DFT results

Q: What does DFT (r2SCAN) give for the tetragonal AmOCl (100) surface in P4/nmm (9.9 Å slab) (remark: doubtful: it includes the strain energy of another functional's geometry)?
A: The surface energy is 0.80 J/m2.

Q: What does SevenNet-0 (machine-learned potential) give for the (100) surface of BaHgAsF in P4/nmm (6.7 Å film)?
A: The surface energy is 0.34 J/m2.